[MACE-MPA-0 (machine-learned potential)] In3Ga2AlSb6 (P3m1, No. 156), P3m1-ordered, unlike-pair fraction 12%: energy relative to the P3m1 order with 0% unlike pairs = -0.590 meV/atom
[PBE+D3(BJ)] ordered GaTe0.5Se0.5 (P3m1, No. 156), P3m1-ordered, unlike-pair fraction 33%: energy relative to the P3m1 order with 0% unlike pairs = 0.276 meV/atom